Calculated properties

reaction HCOOH* → HCO* + OH* on Ru(0001) precovered with 1.9 (MeCp) per nm², 1.59 nm² cell
functional: rev-vdW-DF2
remark: this method missed its lab check on clean surfaces' barriers; any barrier to entering the layer is left out
apparent activation barrier, referenced to the gas-phase reactant: -0.51 eV

Si3H8(ads) → SiH3SiHSiH3(ads) + H(ads) on C54 TiSi2(111) (Si termination, CH3CH(CH3)O precoverage 4.4 nm⁻²), 1.36 nm² cell
functional: optB88-vdW//rev-vdW-DF2
remark: the same calculation in rev-vdW-DF2 missed its lab check on clean surfaces' barriers; the layer has a lower arrangement that the search missed; the surface itself rearranges; counts from the reactant's rearranged layer; the top may be too high, as its layer is in a higher form than the reactant's; the search may have missed a lower arrangement of the layer
apparent activation barrier, referenced to the gas-phase reactant: 1.72 eV

reaction CH3OH* → CH3* + OH* on Mo(110) precovered with 2.3 (Cp) per nm², 1.75 nm² cell
functional: RPBE//rev-vdW-DF2
remark: any barrier to entering the layer is left out
apparent activation barrier, referenced to the gas-phase reactant: 1.07 eV

reaction Ru(tmm)(CO)3* → Ru(tmm)(CO)2* + CO* on Al-terminated RuAl(100) precovered with 1.9 tmm per nm², 1.61 nm² cell, tmm: trimethylenemethane
functional: RPBE//rev-vdW-DF2
apparent activation barrier, referenced to the gas-phase reactant: 0.88 eV

the reaction Ir(C2H4)2(Cp)* → Ir(C2H4)2* + (Cp)* on Ir(211) precovered with 7.7 NH per nm², 1.82 nm² cell
functional: rev-vdW-DF2
remark: this method missed its lab check on clean surfaces' barriers
apparent activation barrier, referenced to the gas-phase reactant: -0.85 eV
transition-state destabilization relative to the clean surface, both energies referenced to the gas (positive = less stable): 4.05 eV

SiH4* → SiH3* + H* on F-precovered, Si-terminated TaSi2(10-12) (19.6 F/nm²), 1.53 nm² cell
functional: optB88-vdW//rev-vdW-DF2
remark: the same calculation in rev-vdW-DF2 missed its lab check on clean surfaces' barriers; the layer has a lower arrangement that the search missed; the surface itself rearranges; may include a further rebuilding of the surface; only an estimate, as no saddle converged; a reactant or product has no intact minimum
apparent activation barrier, referenced to the gas-phase reactant: 2.17 eV

reaction Rh(C2H4)2(acac)* → Rh(CH3C(O)CHC(CH2)O)(C2H4)2* + H* on Rh(111) precovered with 10.2 H per nm², 1.57 nm² cell, acac: acetylacetonate
functional: RPBE//rev-vdW-DF2
remark: any barrier to entering the layer is left out
apparent activation barrier, referenced to the gas-phase reactant: 1.46 eV

adsorbed SiH3CH3 → adsorbed SiH2CH3 + adsorbed H on Co/Si-terminated CoSi(100) bearing 2.6 acac ligands per nm², 1.56 nm² cell, acac: acetylacetonate
functional: r2SCAN+rVV10//rev-vdW-DF2
remark: the same calculation in rev-vdW-DF2 missed its lab check on clean surfaces' barriers; any barrier to entering the layer is left out; the slab's lower magnetic state isn't used
apparent activation barrier, referenced to the gas-phase reactant: -0.34 eV